| Crystal | System | Method | Remark | Result |
|---|---|---|---|---|
| Ru(0001)-(2×2)-O (0.25 ML, hcp sites) | reaction MoF6 → MoF5* + F*, 1.01 nm² cell | RPBE//r²SCAN+rVV10 | r2SCAN+rVV10 missed its lab check on barriers | activation barrier (from the adsorbed state) 0.02 eV; transition-state energy (relative to the separated reactants) 0.93 eV |
| Si(110), with one F on each top Si atom | etch step (*Si)(*SiF)2SiF + HF(g) → (*Si)(*SiF)SiF2 + *SiHF (HF breaking the Si-Si chain bond), 1.25 nm² cell | HSE06-D3(BJ)//r²SCAN+rVV10 | r2SCAN+rVV10 missed its lab check on barriers | activation barrier (from the adsorbed state) 2.11 eV; transition-state energy (relative to the separated reactants) 1.93 eV; reverse barrier 2.06 eV; overall barrier (largest rise from any state to a later one) 2.11 eV |
| (101) face of α-cristobalite (SiO2) bearing 4.9 single silanols (≡Si–OH) per square nanometre | reaction O-H* + GeCl4 → O-GeCl3* + HCl (first ligand exchange), 1.63 nm² cell | r²SCAN+rVV10 | this method missed its lab check on barriers; a higher saddle may lie on the way | activation barrier (from the adsorbed state) 0.80 eV; transition-state energy (relative to the separated reactants) 0.35 eV; reverse barrier (from the adsorbed products) 0.74 eV; overall barrier (largest rise from any state to a later one, desorption included) 0.80 eV |
| a-Al2O3 with an OH site density of 7.2 sites/nm² | reaction OH* + OctSH → C8H17S* + H2O (OctSH = 1-octanethiol), 2.22 nm² cell | HSE06-D3(BJ)//r²SCAN+rVV10 | r2SCAN+rVV10 missed its lab check on barriers; a lower path may exist; one patch of a glass that a learned potential made; the slab has a lower form | activation barrier (from the adsorbed state) 1.14 eV; transition-state energy (relative to the separated reactants) -0.28 eV |
| a-Si3N4 slab terminated by NH2 (4.3 nm⁻²) and NH (4.3 nm⁻²) | reaction N-H* + Mo(NtBu)2(NMe2)2 → N-Mo(NtBu)2(NMe2)* + HNMe2 (Mo(NtBu)2(NMe2)2 = bis(tert-butylimido)bis(dimethylamido)molybdenum) at a full inhibitor layer of acetylacetone (enol) (bound by Hacac + NH2* → C5H7O2* + NH3; 3.4 per nm²), 1.16 nm² cell | HSE06-D3(BJ)//r²SCAN+rVV10 | not checked against measurements; crowded by its periodic images; from a constrained structure, not a true saddle; its edge-sharing tetrahedra may be unusually reactive; one patch of a glass that a learned potential made; the slab has a lower form | activation barrier (from the adsorbed state) 7.63 eV |
| H-covered Si(001)-2×1, with its top layer of Ge | reaction H* + H* → H2(g) (recombinative desorption) with one atom from each of two neighbouring top atoms that aren't dimerised (GeH-H and GeH-H), 2.36 nm² cell | rev-vdW-DF2//r²SCAN+rVV10 | r2SCAN+rVV10 missed its lab check on barriers; a lower path may exist | activation barrier 1.93 eV; reverse barrier (from the adsorbed products) 2.09 eV |
| H-terminated Ge(110) | reaction SiCl2(g) + H* → SiHCl2* (insertion in a surface bond) at a surface Ge atom, 1.36 nm² cell | ωB97M-V//r²SCAN+rVV10 with a CCSD(T) cluster correction | not checked against measurements | activation barrier (from the adsorbed state) 0.77 eV; transition-state energy (relative to the separated reactants) 0.35 eV; reverse barrier 2.36 eV |
| aminated monoclinic HfO2(001), with 3.8 bridging NH2 and 3.8 bridging OH per nm² | reaction N-H* + HfCl4 → N-HfCl3* + HCl (first ligand exchange), 1.06 nm² cell | rev-vdW-DF2//r²SCAN+rVV10 | r2SCAN+rVV10 missed its lab check on barriers; other bonds change too | activation barrier (from the adsorbed state) 1.79 eV; transition-state energy (relative to the separated reactants) -0.15 eV; reverse barrier (from the adsorbed products) 0.07 eV; overall barrier (largest rise from any state to a later one, desorption included) 1.98 eV |